Calculated properties

- YCuSe2 (space group P2/m): DFT-r2SCAN calculated band gap 1.0 eV
- Mo₂ReSi₆ (space group I4/mmm): DFT-r2SCAN calculated band gap 0.0 eV
- Rb₄TiO₄ (space group P-42₁c): DFT-HSE06 calculated band gap 4.7 eV
- CsOH (space group Pnma): DFT-r2SCAN calculated band gap 4.0 eV
- LiBa2MoO6 (space group Fm-3m): r2SCAN+U calculated band gap 0.0 eV